DFT results

When oxygen-vacancy–nitrogen complex near the interface of an amorphous Al2O3 film on amorphous InGaZnO4 (2.0 Å into the amorphous Al2O3 from interface 1) is calculated with TASK (remark: one site in one model; a metastable level in HSE06; includes a wider rearrangement of the stack; the same calculation in HSE06 missed its lab check), the transition level above valence band of amorphous InGaZnO4 (+2/+1) is 1.33 eV.

We ran HISS on V_O with 2 added H near the a-SiO2/a-InGaZnO4 interface (0.7 Å into the amorphous InGaZnO4 from interface 2) (remark: one site in one model; the passivant doesn't stay bonded at the defect; includes a wider rearrangement of the stack; an unsure charge correction; its depth differs with its charge; the same calculation in HSE06 missed its lab check) and found that its transition level above valence band of amorphous InGaZnO4 (+4/+2) is 3.32 eV.